DFT results

LAK predicts that InHf₃ (space group No. 223) has a mean density of states in a window of roughly ±0.2 eV centred on E_F of 0.795 states/eV per atom.

OFR2 predicts that InCuNi (space group No. 38) has a mean density of states in a window of roughly ±0.2 eV centred on E_F of 0.432 states/eV per atom.

r2SCAN+rVV10 gives Ti2GaC (space group R-3m) a mean density of states in a window of roughly ±0.2 eV centred on E_F of 0.311 states/eV per atom and an average band velocity magnitude at E_F of 4.729 10⁵ m/s.

PBEsol predicts that AlCaSr (space group No. 129) (at the lattice parameters of SrCaZn) has a mean density of states in a window of roughly ±0.2 eV centred on E_F of 1.108 states/eV per atom.

HSE06 predicts that Zr3HfSi4 (space group Pm) has a mean density of states in a window of roughly ±0.2 eV centred on E_F of 0.173 states/eV per atom.

optB88-vdW gives CGe₇ (space group No. 25) a mean density of states in a window of roughly ±0.2 eV centred on E_F of 0.065 states/eV per atom.

PBEsol gives Cu₅Os (space group No. 65) a mean density of states in a window of roughly ±0.2 eV centred on E_F of 0.709 states/eV per atom, a Voigt–Reuss–Hill shear modulus of 61.70 GPa, an isotropic Young's modulus in the Voigt–Reuss–Hill (VRH) scheme of 168.0 GPa, a ν (Hill average) of 0.361, an aggregate compressional wave velocity V_P of 4.894 km/s and a polycrystalline shear wave velocity of 2.279 km/s.

r2SCAN+SOC predicts that WNbTa₄C₃ (space group No. 156) (remark: doubtful: the k-mesh, or the interpolation on it, may be too coarse) has a mean density of states in a window of roughly ±0.2 eV centred on E_F of 0.297 states/eV per atom.